First-principles data

| formula | space group | theory | magnetic moment per atom [μB per atom] |
|---|---|---|---|
| MoNaS2 | C2/c | DFT-r2SCAN | 0.00 |
| EuLiF3 | Pm-3m | DFT-r2SCAN | 1.40 |
| Cs2FeVO5 | Imma | DFT-r2SCAN | 0.00 |
| potassium lutetium tetrafluoride | I4_1/amd | DFT-r2SCAN | 0.00 |